{"formula": "GeS2 (germanium(IV) sulfide)", "sg": "Fdd2, No. 43", "case": "Si_Ge (site 1 of 2), 1 in every 12 substituted", "xc": "DFT (r2SCAN)", "cell length a [angstrom]": 11.12, "b-axis length [angstrom]": 22.59, "lattice parameter c [angstrom]": 8.002, "mean dopant–neighbour distance over the 4 closest atoms [angstrom]": 2.141, "relative change in volume per atom [%]": -0.175}
{"formula": "SrHgPb", "sg": "Cmc2_1, No. 36", "case": "La_Sr, 1 in every 8 substituted", "xc": "hybrid DFT (HSE06)", "electronic DOS in a window of about ±0.4 eV centered on the Fermi energy [states/eV per atom]": 0.287}
{"formula": "OsAl2(001) surface", "sg": "I4/mmm, No. 139", "case": "8.3 Å thin film", "xc": "SevenNet-0 (machine-learned potential)", "surface energy γ [J/m²]": 1.14}
{"formula": "YRuIrSi2", "sg": "I-4m2, No. 119", "case": "V_Ru^0, periodic cell with 25 atoms", "xc": "HSE12s", "electronic DOS in a window of about ±0.4 eV centered on the Fermi energy [states/eV per atom]": 0.311}
{"formula": "CrRh3", "sg": "Pm-3m, No. 221", "case": "Ru_Rh, 1 in every 24 substituted", "xc": "DFT-PBEsol", "substitutional energy [eV]": 0.29}
{"formula": "CoCu2(11-20) surface", "sg": "P-6m2, No. 187", "case": "7.4 Å thin film", "xc": "DFT (r2SCAN)", "electronic DOS in a window of about ±0.2 eV centered on the Fermi energy [states/eV per atom]": 0.472, "largest single-site spin moment (m_max) [μ_B]": 2.065}
{"formula": "Na2PbMnCl6", "sg": "R3, No. 146", "case": "Cr_Mn, 1 in every 4 substituted", "xc": "PBEsol+DMFT", "largest lasting magnetic moment of any d shell in the paramagnetic regime [μ_B]": 4.871, "maximum instantaneous local moment of a d shell [μ_B]": 4.884}
{"formula": "TiTaVNbO8", "sg": "Pmm2, No. 25", "xc": "DFT (r2SCAN)", "remark": "doubtful: it includes the strain energy of another functional's geometry", "ΔHf [eV per atom]": -2.80}
{"formula": "LiFeO3(100) surface", "sg": "Pnna, No. 52", "case": "9.5 Å thin film", "xc": "DFT (r2SCAN)", "remark": "not the ground state", "surface energy γ [J/m²]": 1.18}
{"formula": "SrMg3SnN4", "sg": "Cm", "case": "(010) surface, 3.4 Å film", "xc": "DFT-PBEsol", "electron affinity (EA) [eV]": 3.10}
{"formula": "CaLa2RhS6", "sg": "R-3, No. 148", "xc": "DFT-PBEsol", "ΔHf [eV per atom]": -1.54}
{"formula": "Hf4TiC2N3", "sg": "Immm", "case": "(001) surface, 7.9 Å film", "xc": "r2SCAN+SOC", "remark": "doubtful: it includes the strain energy of another functional's geometry", "surface energy γ [J/m²]": 4.12}